DFT results

formula & symmetry & theory & result \\
\hline
defect chalcopyrite HgGa2Se4 & I-4 & at 0 K, r²SCAN+rVV10 & largest clamped Pockels coefficient r 6.30 pm/V; largest clamped n³r 131.8 pm/V; clamped n³r over the permittivity along the field in the best direction 10.64 pm/V \\
HK2NbO4 & P21 & at 0 K, r²SCAN & largest clamped Pockels coefficient r 27.72 pm/V; largest clamped n³r over the permittivity along the field 3.34 pm/V; clamped n³r in the best direction 223.8 pm/V \\